DFT results

According to ωB97M-V/SMD//B3LYP-D4, the aqueous oxidation of the Si-Si bond of SiH2(OH)-Si(SiH3)2GeH3 (a cluster model of SiGe) by HO2⁻ (3 further explicit waters, etchant at 1 mol/L, multistep oxidation) (remark: this method missed its lab check) has a reactant complex (RC) electronic energy relative to infinitely separated reactants of -71.9 kJ mol⁻¹, a ΔE‡_el (separated reactants → TS1, Si-O bond formation) of -50.1 kJ mol⁻¹, an electronic energy ΔE of the addition intermediate referenced to the free reactants of -75.0 kJ mol⁻¹, an electronic energy of the second transition state relative to the separated reactants (Si-O forms, Si-Si breaks, O-O breaks and H transfer) of -56.2 kJ/mol and an electronic energy ΔE of the product complex referenced to the free reactants of -573.1 kJ mol⁻¹.
At the ωB97M-V/SMD//B3LYP-D4 level, the aqueous cleavage of the Si-N bond of Si(OH)3-NHSiH3 (a cluster model of silicon nitride) by acetic acid (3 further explicit waters, etchant at 1 mol/L, associative path) (remark: this method missed its lab check) shows a reactant complex (RC) electronic energy relative to infinitely separated reactants of -44.1 kJ mol⁻¹, a ΔE‡_el (separated reactants → TS1, Si-O bond formation) of -9.2 kJ mol⁻¹, an electronic energy ΔE of the addition intermediate referenced to the free reactants of -58.5 kJ mol⁻¹, a ΔE$_{elec}$ of the Si–N bond-breaking transition state TS2 vs. separated reactants of -32.5 kJ mol⁻¹ and an electronic energy ΔE of the product complex referenced to the free reactants of -54.4 kJ mol⁻¹.
According to ωB97M-V/SMD//B3LYP-D4, HF-mediated Si–N bond cleavage in the Si(NH$_2$)$_2$F-NHSiH$_3$ cluster model of SiN_x in water (1 further explicit water, etchant at 1 mol/L, associative path) (remark: this method missed its lab check) has a reactant complex (RC) electronic energy relative to infinitely separated reactants of -29.0 kJ mol⁻¹, a ΔE‡_el (separated reactants → TS1, Si-F bond formation) of -18.4 kJ mol⁻¹, a relative electronic energy of the first intermediate (adduct, separated reactants = 0) of -117.1 kJ mol⁻¹, an electronic energy of the second saddle point (2 H transferred) relative to the separated-reactant asymptote of -26.8 kJ mol⁻¹, a relative electronic energy of the second intermediate (adduct, separated reactants set to zero) of -78.5 kJ mol⁻¹ and an electronic energy of the third saddle point (Si-N breaking) relative to the separated-reactant limit of -61.0 kJ mol⁻¹.
At the ωB97M-V/SMD//B3LYP-D4 level, the cleavage of the Ge–Ge bond in GeF$_3$-GeH$_3$ (Ge cluster model) by F⁻ in aqueous solution (3 further explicit waters, etchant at 1 mol/L, associative path) (remark: this method missed its lab check) shows a reactant complex (RC) electronic energy relative to infinitely separated reactants of -25.0 kJ mol⁻¹, a relative electronic energy of the first intermediate (adduct, separated reactants = 0) of -81.0 kJ mol⁻¹, an electronic energy of the second transition state (formation of the Ge–O bond) with respect to the isolated reactants of -65.4 kJ mol⁻¹, a relative electronic energy of the second intermediate (adduct, separated reactants set to zero) of -74.3 kJ mol⁻¹, an electronic energy of the third transition state relative to the separated reactants (Ge-Ge breaks and H transfer) of 69.4 kJ/mol and an electronic energy of the third intermediate relative to the separated reactants (with the bond broken and a new group on the center) of 62.7 kJ/mol.
At the ωB97M-V/SMD//B3LYP-D4 level, the aqueous cleavage of the Si-C bond of Si(OH)3-CH2SiH3 (a cluster model of SiC or SiCO) by F⁻ with NH4⁺ (3 further explicit waters, etchant at 1 mol/L, its parts already together, associative path) (remark: this method missed its lab check) shows a reactant complex (RC) electronic energy relative to infinitely separated reactants of -59.3 kJ mol⁻¹, a ΔE‡_el (separated reactants → TS1, Si-F bond formation) of -19.1 kJ mol⁻¹, an electronic energy ΔE of the addition intermediate referenced to the free reactants of -38.2 kJ mol⁻¹, a relative electronic energy of transition state 2 (Si-C scission and H transfer, separated reactants as zero) of 75.2 kJ mol⁻¹ and an electronic energy ΔE of the product complex referenced to the free reactants of -113.3 kJ mol⁻¹.
At the ωB97M-V/SMD//B3LYP-D4 level, aqueous Ge-Si scission with OH⁻ as the etching species (GeH$_3$-SiH$_3$ cluster for SiGe) (3 further explicit waters, etchant at 1 mol/L, direct path with no adduct) (remark: this method missed its lab check) shows a reactant complex (RC) electronic energy relative to infinitely separated reactants of -17.9 kJ mol⁻¹, an electronic energy of the first transition state relative to the separated reactants (Ge-O forms and Ge-Si breaks) of 57.7 kJ/mol, a ΔE$_{elec}$ of the intermediate (bond ruptured, new substituent on the central atom) relative to infinitely separated reactants of 44.8 kJ mol⁻¹, an electronic energy of the second saddle point (H transfer) relative to the separated-reactant asymptote of 70.1 kJ mol⁻¹ and an electronic energy ΔE of the product complex referenced to the free reactants of -22.1 kJ mol⁻¹.
At the ωB97M-V/SMD//B3LYP-D4 level, the cleavage of the Si-N bond in Si(OH)$_2$F-NHSiH$_3$ (a Si3N4 model cluster) by aqueous F⁻ (3 further explicit waters, etchant at 1 mol/L, associative path) (remark: this method missed its lab check) shows a reactant complex (RC) electronic energy relative to infinitely separated reactants of -64.6 kJ mol⁻¹, a ΔE‡_el (separated reactants → TS1, Si-F bond formation) of -51.6 kJ mol⁻¹, a relative electronic energy of the first intermediate (adduct, separated reactants = 0) of -83.4 kJ mol⁻¹, an electronic energy of the second saddle point (H transfer) relative to the separated-reactant asymptote of -18.5 kJ mol⁻¹, a relative electronic energy of the second intermediate (adduct, separated reactants set to zero) of -28.4 kJ mol⁻¹ and an electronic energy of the third transition state (hydrogen transfer) with respect to the separated reactants of -21.9 kJ mol⁻¹.
According to ωB97M-V/SMD//B3LYP-D4, the aqueous cleavage of the Si-H bond of Si(GeH3)2(OH)-H (a cluster model of SiGe) by HF2⁻ (3 further explicit waters, etchant at 1 mol/L, associative path) (remark: this method missed its lab check) has a reactant complex (RC) electronic energy relative to infinitely separated reactants of -44.2 kJ mol⁻¹, a ΔE‡_el (separated reactants → TS1, Si-F bond formation) of -17.4 kJ mol⁻¹, an electronic energy ΔE of the addition intermediate referenced to the free reactants of -28.3 kJ mol⁻¹, an electronic energy of the second transition state relative to the separated reactants (Si-H breaks and 2 H transfers) of 14.5 kJ/mol and an electronic energy ΔE of the product complex referenced to the free reactants of -99.8 kJ mol⁻¹.
According to ωB97M-V/SMD//B3LYP-D4, the aqueous SiH$_2$(NH$_2$)-NHSiH$_3$ + OH⁻ reaction (Si–N cleavage, cluster model of hydrogen-rich nitride or polysilazane) (3 further explicit waters, etchant at 1 mol/L, associative path) (remark: this method missed its lab check) has a reactant complex (RC) electronic energy relative to infinitely separated reactants of -34.1 kJ mol⁻¹, an E$_{el}$(TS1) − E$_{el}$(separated reactants) for Si–O bond formation with H transfer of -20.1 kJ mol⁻¹, an electronic energy ΔE of the addition intermediate referenced to the free reactants of -64.6 kJ mol⁻¹, an E$_{elec}$ of transition state TS2 (Si–N cleavage with 2-fold H transfer) relative to the sum of the isolated reactant energies of -21.3 kJ mol⁻¹ and an electronic energy ΔE of the product complex referenced to the free reactants of -87.7 kJ mol⁻¹.
According to ωB97M-V/SMD//B3LYP-D4, the two-HF pathway for Hf–O cleavage in the Hf(OH)$_3$-OHf(OH)$_3$ model of HfO$_2$ in aqueous solution (3 further explicit waters, etchant at 1 mol/L, its parts already together, a path on which the metal first binds the new group) (remark: this method missed its lab check; includes the metal's uptake of water; the metal may hold too few waters; forms with a further bridge, which can be much lower, were left out) has a reactant complex (RC) electronic energy relative to infinitely separated reactants of -184.9 kJ mol⁻¹, an E$_{el}$(TS1) − E$_{el}$(separated reactants) for Hf–F bond formation with H transfer of -173.3 kJ mol⁻¹, a ΔE$_{elec}$ of Int1 (incoming non-aqua ligand coordinated to the metal, bond not yet cleaved) relative to infinitely separated reactants of -251.7 kJ mol⁻¹, an electronic energy of the second transition state relative to the separated reactants (Hf-F forms and 2 H transfers) of -199.1 kJ/mol, an electronic energy of IM2 (uncleaved, with a new non-water group attached to the metal) relative to the sum of the isolated reactant energies of -299.4 kJ mol⁻¹ and a relative electronic energy of TS3 (transfer of 2 H, separated reactants = 0) of -231.4 kJ mol⁻¹.
According to ωB97M-V/SMD//B3LYP-D4, Si–N bond cleavage in Si(CH$_2$SiH$_3$)(OH)$_2$-NHSiH$_3$ (a cluster model of SiCN) by HF together with H$_3$O⁺ in aqueous solution (3 further explicit waters, etchant at 1 mol/L, its parts already together, associative path) (remark: this method missed its lab check) has a reactant complex (RC) electronic energy relative to infinitely separated reactants of -63.7 kJ mol⁻¹, a ΔE‡_el (separated reactants → TS1, Si-F bond formation) of -44.4 kJ mol⁻¹, an electronic energy ΔE of the addition intermediate referenced to the free reactants of -100.6 kJ mol⁻¹, a ΔE$_{elec}$ of the Si–N bond-breaking transition state TS2 vs. separated reactants of -83.6 kJ mol⁻¹ and an electronic energy ΔE of the product complex referenced to the free reactants of -142.9 kJ mol⁻¹.
According to ωB97M-V/SMD//B3LYP-D4, the aqueous oxidation of the Si-Si bond of Si(SiH3)(NH2)(OH)-SiH3 (a cluster model of silicon with nitrogen) by HO2⁻ (3 further explicit waters, etchant at 1 mol/L, multistep oxidation) (remark: this method missed its lab check) has a reactant complex (RC) electronic energy relative to infinitely separated reactants of -66.2 kJ mol⁻¹, a ΔE‡_el (separated reactants → TS1, Si-O bond formation) of -43.8 kJ mol⁻¹, an electronic energy ΔE of the addition intermediate referenced to the free reactants of -71.0 kJ mol⁻¹, an electronic energy of the second transition state relative to the separated reactants (Si-O forms, Si-Si breaks, O-O breaks and H transfer) of -46.3 kJ/mol and an electronic energy ΔE of the product complex referenced to the free reactants of -608.7 kJ mol⁻¹.
According to ωB97M-V/SMD//B3LYP-D4, the aqueous cleavage of the Si-H bond of Si(GeH3)2(OH)-H (a cluster model of SiGe) by water (3 further explicit waters, in pure water, associative path) (remark: this method missed its lab check) has a reactant complex (RC) electronic energy relative to infinitely separated reactants of -36.6 kJ mol⁻¹, an electronic energy of the first transition state (Si–O bond formation with 2 hydrogen transfers) with respect to the isolated reactants of 42.5 kJ mol⁻¹, an electronic energy ΔE of the addition intermediate referenced to the free reactants of 36.7 kJ mol⁻¹, a TS2 electronic energy referenced to the free reactants (Si-H bond-breaking and H-transfer step) of 66.1 kJ mol⁻¹ and an electronic energy ΔE of the product complex referenced to the free reactants of -84.8 kJ mol⁻¹.
At the ωB97M-V/SMD//B3LYP-D4 level, silicon–carbon bond rupture by F⁻ together with NH$_4$⁺ in water for the Si(OSiH$_3$)$_3$–CH$_3$ cluster representing a low-k organosilicate (3 further explicit waters, etchant at 1 mol/L, its parts already together, direct path with no adduct) (remark: this method missed its lab check) shows a reactant complex (RC) electronic energy relative to infinitely separated reactants of -34.4 kJ mol⁻¹, an electronic energy of the transition state relative to the separated reactants (Si-F forms, Si-C breaks and H transfer) of 142.5 kJ/mol and an electronic energy ΔE of the product complex referenced to the free reactants of -133.4 kJ mol⁻¹.
According to ωB97M-V/SMD//B3LYP-D4, the breaking of the silicon-silicon bond in Si(SiH$_3$)(OH)$_2$-SiH$_3$ (a molecular model of silicon) by HCl under aqueous conditions (3 further explicit waters, etchant at 1 mol/L, its parts already together, direct path with no adduct) (remark: this method missed its lab check) has a reactant complex (RC) electronic energy relative to infinitely separated reactants of -47.2 kJ mol⁻¹, an electronic energy of the transition state relative to the separated reactants (Si-Cl forms, Si-Si breaks and 3 H transfers) of 59.5 kJ/mol and an electronic energy ΔE of the product complex referenced to the free reactants of -118.5 kJ mol⁻¹.
According to ωB97M-V/SMD//B3LYP-D4, HF$_2$⁻-induced splitting of the Zr–N bond in the oxidized zirconium nitride surface model Zr(OH)$_3$-NH$_2$ under aqueous conditions (3 further explicit waters, etchant at 1 mol/L, a path on which the metal first binds the new group) (remark: this method missed its lab check; includes the metal's uptake of water; the metal may hold too few waters) has a reactant complex (RC) electronic energy relative to infinitely separated reactants of -162.2 kJ mol⁻¹, a ΔE‡_el (separated reactants → TS1, Zr-F bond formation) of -140.6 kJ mol⁻¹, a ΔE$_{elec}$ of Int1 (incoming non-aqua ligand coordinated to the metal, bond not yet cleaved) relative to infinitely separated reactants of -195.9 kJ mol⁻¹, an electronic energy of the second transition state (formation of the Zr–F bond) with respect to the isolated reactants of -178.6 kJ mol⁻¹, an electronic energy of IM2 (uncleaved, with a new non-water group attached to the metal) relative to the sum of the isolated reactant energies of -225.2 kJ mol⁻¹ and an electronic energy of the third saddle point (Zr-N breaking) relative to the separated-reactant limit of -180.0 kJ mol⁻¹.
According to ωB97M-V/SMD//B3LYP-D4, the aqueous cleavage of the Si-O bond of C6H18O3Si3 (SMILES C[Si]1(C)O[Si](C)(C)[O:2][Si:1](C)(C)O1, between its mapped atoms) by water (3 further explicit waters, in pure water, direct path with no adduct) (remark: this method missed its lab check) has a reactant complex (RC) electronic energy relative to infinitely separated reactants of -29.5 kJ mol⁻¹, an electronic energy of the transition state relative to the separated reactants (Si-O forms, Si-O breaks and 4 H transfers) of 89.2 kJ/mol and an electronic energy ΔE of the product complex referenced to the free reactants of -36.9 kJ mol⁻¹.
At the ωB97M-V/SMD//B3LYP-D4 level, the wet-etch step in which HCl in water breaks the In-As bond of the InAs cluster model InCl$_2$(H$_2$O)-AsH$_2$ (3 further explicit waters, etchant at 1 mol/L, its parts already together, a path on which the metal first binds the new group) (remark: this method missed its lab check; includes the metal's uptake of water; the metal may hold too few waters) shows a reactant complex (RC) electronic energy relative to infinitely separated reactants of -46.3 kJ mol⁻¹, a ΔE‡_el (separated reactants → TS1, In-Cl bond formation) of -38.7 kJ mol⁻¹, a ΔE$_{elec}$ of Int1 (incoming non-aqua ligand coordinated to the metal, bond not yet cleaved) relative to infinitely separated reactants of -73.4 kJ mol⁻¹, an electronic energy of the second saddle point (H transfer) relative to the separated-reactant asymptote of -11.3 kJ mol⁻¹, an electronic energy of IM2 (uncleaved, with a new non-water group attached to the metal) relative to the sum of the isolated reactant energies of -67.5 kJ mol⁻¹ and an electronic energy ΔE of the product complex referenced to the free reactants of -51.6 kJ mol⁻¹.
At the ωB97M-V/SMD//B3LYP-D4 level, Si–Ge bond cleavage in SiH$_2$(GeH$_3$)-GeH$_3$ (SiGe cluster model) by HO$_2$⁻ in aqueous solution with the anion's O–O bond left intact (3 further explicit waters, etchant at 1 mol/L, associative path) (remark: this method missed its lab check) shows a reactant complex (RC) electronic energy relative to infinitely separated reactants of -26.3 kJ mol⁻¹, a ΔE‡_el (separated reactants → TS1, Si-O bond formation) of -28.1 kJ mol⁻¹, a relative electronic energy of the first intermediate (adduct, separated reactants = 0) of -39.4 kJ mol⁻¹, an electronic energy change from the isolated reactants to the second intermediate (bond cleaved, center bearing a new group) of -26.2 kJ mol⁻¹, an electronic energy of the third transition state (hydrogen transfer) with respect to the separated reactants of -0.3 kJ mol⁻¹ and an electronic energy ΔE of the product complex referenced to the free reactants of -99.0 kJ mol⁻¹.
According to ωB97M-V/SMD//B3LYP-D4, the cleavage of the Si-N bond in Si(OH)$_3$-NHSiH$_3$ (a Si3N4 model cluster) by aqueous F⁻ (no further explicit waters, etchant at 1 mol/L, associative path) (remark: this method missed its lab check; with so few waters the separated reactants lie too high, so the etchant seems too reactive) has a reactant complex (RC) electronic energy relative to infinitely separated reactants of -56.9 kJ mol⁻¹, a ΔE‡_el (separated reactants → TS1, Si-F bond formation) of -48.0 kJ mol⁻¹, an electronic energy ΔE of the addition intermediate referenced to the free reactants of -86.9 kJ mol⁻¹, a relative electronic energy of transition state 2 (Si-N scission and H transfer, separated reactants as zero) of 4.6 kJ mol⁻¹ and an electronic energy ΔE of the product complex referenced to the free reactants of -82.1 kJ mol⁻¹.
According to ωB97M-V/SMD//B3LYP-D4, H$_2$SO$_4$-assisted hydrolysis of the Si–O bond in the SiO$_2$ cluster model Si(OSiH$_3$)(OH)$_2$-OSiH$_3$ in aqueous solution (3 further explicit waters, etchant at 1 mol/L, its parts already together, associative path) (remark: this method missed its lab check) has a reactant complex (RC) electronic energy relative to infinitely separated reactants of -48.7 kJ mol⁻¹, a ΔE‡_el (separated reactants → TS1, Si-O bond formation) of -2.6 kJ mol⁻¹, a relative electronic energy of the first intermediate (adduct, separated reactants = 0) of -7.3 kJ mol⁻¹, an electronic energy of the second saddle point (2 H transferred) relative to the separated-reactant asymptote of 11.7 kJ mol⁻¹, a relative electronic energy of the second intermediate (adduct, separated reactants set to zero) of -2.0 kJ mol⁻¹ and an electronic energy of TS3 (Si–O bond cleavage and H transfer) relative to separated reactants of 5.9 kJ mol⁻¹.
At the ωB97M-V/SMD//B3LYP-D4 level, the reaction of the silicon oxynitride model cluster Si(OSiH$_3$)$_2$(NH$_2$)-OSiH$_3$ with aqueous F⁻ to break the Si–O bond (3 further explicit waters, etchant at 1 mol/L, associative path) (remark: this method missed its lab check) shows a reactant complex (RC) electronic energy relative to infinitely separated reactants of -34.4 kJ mol⁻¹, a ΔE‡_el (separated reactants → TS1, Si-F bond formation) of -46.1 kJ mol⁻¹, an electronic energy ΔE of the addition intermediate referenced to the free reactants of -66.2 kJ mol⁻¹, a ΔE$_{elec}$ of the Si–O bond-breaking transition state TS2 vs. separated reactants of -6.6 kJ mol⁻¹ and an electronic energy ΔE of the product complex referenced to the free reactants of -73.2 kJ mol⁻¹.
At the ωB97M-V/SMD//B3LYP-D4 level, the aqueous cleavage of the Si-Si bond of SiH(OSiH3)2-SiH3 (a cluster model of silicon's native oxide) by F⁻ (3 further explicit waters, etchant at 1 mol/L, associative path) (remark: this method missed its lab check) shows a reactant complex (RC) electronic energy relative to infinitely separated reactants of -45.7 kJ mol⁻¹, a ΔE‡_el (separated reactants → TS1, Si-F bond formation) of -36.0 kJ mol⁻¹, a relative electronic energy of the first intermediate (adduct, separated reactants = 0) of -56.2 kJ mol⁻¹, an electronic energy change from the isolated reactants to the second intermediate (bond cleaved, center bearing a new group) of -29.3 kJ mol⁻¹, a ΔE‡_elec (separated reactants → TS3, Si–O bond formation) of -26.6 kJ mol⁻¹ and an electronic energy of the third intermediate relative to the separated reactants (with the bond broken and a new group on the center) of -27.0 kJ/mol.
At the ωB97M-V/SMD//B3LYP-D4 level, aqueous-phase acidic Si–Cl hydrolysis with H$_3$O⁺ in a SiH(SiH$_3$)$_2$–Cl cluster representing silicon after halogen etching (3 further explicit waters, etchant at 1 mol/L, direct path with no adduct) (remark: this method missed its lab check; probably too high, as the hydronium must stay beside the bond) shows a reactant complex (RC) electronic energy relative to infinitely separated reactants of -24.6 kJ mol⁻¹, an electronic energy of the transition state relative to the separated reactants (Si-O forms and Si-Cl breaks) of 25.4 kJ/mol and an electronic energy ΔE of the product complex referenced to the free reactants of -9.6 kJ mol⁻¹.
According to ωB97M-V/SMD//B3LYP-D4, H$_3$O⁺-assisted hydrolysis of Si(OH)$_3$–NHBH$_2$ (a cluster mimicking SiBN) at the Si–N bond in water (3 further explicit waters, etchant at 1 mol/L, associative path) (remark: this method missed its lab check; probably too high, as the hydronium must stay beside the bond) has a reactant complex (RC) electronic energy relative to infinitely separated reactants of -39.0 kJ mol⁻¹, a ΔE‡_el (separated reactants → TS1, Si-O bond formation) of 30.0 kJ mol⁻¹, an electronic energy ΔE of the addition intermediate referenced to the free reactants of 3.4 kJ mol⁻¹, an E$_{elec}$ of transition state TS2 (Si–N cleavage with 2-fold H transfer) relative to the sum of the isolated reactant energies of 7.4 kJ mol⁻¹ and an electronic energy ΔE of the product complex referenced to the free reactants of -66.8 kJ mol⁻¹.
According to ωB97M-V/SMD//B3LYP-D4, the aqueous cleavage of the Al-N bond of [Al(OH)3-NH2]⁻ (a cluster model of AlN in an alkali) by HF (3 further explicit waters, etchant at 1 mol/L, a path on which the metal first binds the new group) (remark: this method missed its lab check; includes the metal's uptake of water; the metal may hold too few waters) has a reactant complex (RC) electronic energy relative to infinitely separated reactants of -135.5 kJ mol⁻¹, a ΔE‡_el (separated reactants → TS1, Al-F bond formation) of -124.7 kJ mol⁻¹, an electronic energy change from separated reactants to the intermediate in which the metal has gained a ligand other than water and the bond is still intact of -175.1 kJ mol⁻¹, a ΔE$_{elec}$ of the Al–N bond-breaking transition state TS2 vs. separated reactants of -152.6 kJ mol⁻¹ and an electronic energy ΔE of the product complex referenced to the free reactants of -168.2 kJ mol⁻¹.
At the ωB97M-V/SMD//B3LYP-D4 level, Ge–O bond cleavage in Ge(OH)$_3$-OSiH$_3$ (a cluster model of SiGe oxide) by HF and H$_3$O⁺ in aqueous solution (3 further explicit waters, etchant at 1 mol/L, its parts already together, associative path) (remark: this method missed its lab check) shows a reactant complex (RC) electronic energy relative to infinitely separated reactants of -46.7 kJ mol⁻¹, an E$_{el}$(TS1) − E$_{el}$(separated reactants) for Ge–F bond formation with H transfer of -39.2 kJ mol⁻¹, a relative electronic energy of the first intermediate (adduct, separated reactants = 0) of -61.6 kJ mol⁻¹, an electronic energy of the second saddle point (H transfer) relative to the separated-reactant asymptote of -58.6 kJ mol⁻¹, a relative electronic energy of the second intermediate (adduct, separated reactants set to zero) of -64.7 kJ mol⁻¹ and an electronic energy of the third saddle point (Ge-O breaking) relative to the separated-reactant limit of -51.0 kJ mol⁻¹.
At the ωB97M-V/SMD//B3LYP-D4 level, the aqueous cleavage of the Si-O bond of Si(OH)F2-OSiH3 (a cluster model of SiO2) by F⁻ with NH4⁺ (3 further explicit waters, etchant at 1 mol/L, its parts already together, associative path) (remark: this method missed its lab check) shows a reactant complex (RC) electronic energy relative to infinitely separated reactants of -49.8 kJ mol⁻¹, a ΔE‡_el (separated reactants → TS1, Si-F bond formation) of -53.8 kJ mol⁻¹, a relative electronic energy of the first intermediate (adduct, separated reactants = 0) of -86.7 kJ mol⁻¹, an electronic energy of the second transition state (formation of the Si–O bond) with respect to the isolated reactants of -51.6 kJ mol⁻¹, a relative electronic energy of the second intermediate (adduct, separated reactants set to zero) of -73.3 kJ mol⁻¹ and a relative electronic energy of TS3 (transfer of 3 H, separated reactants = 0) of -23.8 kJ mol⁻¹.
At the ωB97M-V/SMD//B3LYP-D4 level, the breaking of the silicon-silicon bond in Si(OH)$_3$-SiH$_3$ (a molecular model of silicon) by the OH⁻ ion in water (3 further explicit waters, etchant at 1 mol/L, associative path) (remark: this method missed its lab check) shows a reactant complex (RC) electronic energy relative to infinitely separated reactants of -86.6 kJ mol⁻¹, an E$_{el}$(TS1) − E$_{el}$(separated reactants) for Si–O bond formation with H transfer of -46.4 kJ mol⁻¹, a relative electronic energy of the first intermediate (adduct, separated reactants = 0) of -69.5 kJ mol⁻¹, an electronic energy at the second saddle point (breaking Si···Si bond) with the separated reactants taken as zero of -51.1 kJ mol⁻¹, an electronic energy change from the isolated reactants to the second intermediate (bond cleaved, center bearing a new group) of -96.7 kJ mol⁻¹ and an electronic energy of the third transition state (hydrogen transfer) with respect to the separated reactants of -81.6 kJ mol⁻¹.
According to ωB97M-V/SMD//B3LYP-D4, the aqueous cleavage of the Si-H bond of Si(OSiH3)(SiH3)2-H (a cluster model of silicon's native oxide) by F⁻ (3 further explicit waters, etchant at 1 mol/L, associative path) (remark: this method missed its lab check) has a reactant complex (RC) electronic energy relative to infinitely separated reactants of -42.3 kJ mol⁻¹, an electronic energy ΔE of the addition intermediate referenced to the free reactants of -43.4 kJ mol⁻¹, a TS2 electronic energy referenced to the free reactants (Si-H bond-breaking and H-transfer step) of 29.5 kJ mol⁻¹ and an electronic energy ΔE of the product complex referenced to the free reactants of -98.0 kJ mol⁻¹.
At the ωB97M-V/SMD//B3LYP-D4 level, the cleavage of the Si-O bond in SiH$_2$(SiH$_3$)-OH (Si cluster model) by aqueous H$_3$PO$_4$ (3 further explicit waters, etchant at 1 mol/L, associative path) (remark: this method missed its lab check) shows a reactant complex (RC) electronic energy relative to infinitely separated reactants of -41.1 kJ mol⁻¹, an E$_{el}$(TS1) − E$_{el}$(separated reactants) for Si–O bond formation with H transfer of -0.1 kJ mol⁻¹ and an electronic energy ΔE of the product complex referenced to the free reactants of -50.2 kJ mol⁻¹.
At the ωB97M-V/SMD//B3LYP-D4 level, the Si–N bond-breaking reaction of water, assisted by H$_3$PO$_4$, with the Si(NH$_2$)-NH corner unit of a silicon nitride model cage (Si$_4$(NH)$_6$, remaining corners bearing H) in aqueous medium (3 further explicit waters, etchant at 1 mol/L, associative path) (remark: this method missed its lab check) shows a reactant complex (RC) electronic energy relative to infinitely separated reactants of -70.3 kJ mol⁻¹, a ΔE‡_el (separated reactants → TS1, Si-O bond formation) of -63.0 kJ mol⁻¹, an electronic energy ΔE of the addition intermediate referenced to the free reactants of -84.6 kJ mol⁻¹, a relative electronic energy of transition state 2 (Si-N scission and H transfer, separated reactants as zero) of -71.9 kJ mol⁻¹ and an electronic energy ΔE of the product complex referenced to the free reactants of -171.3 kJ mol⁻¹.